Calculations on Mn at the Σ9 (114)[1-10] symmetric tilt grain boundary in bcc Mo (most stable site, one solute atom per 0.84 nm²) with r2SCAN meta-GGA yield a shortest Mn-Mo distance from the solute of 2.47 Å, a Bader charge of the Mn solute of -0.17 e, a Hirshfeld magnetic moment of the Mn solute of 2.44 μB and a Voronoi volume of the Mn solute of 14.2 Å³.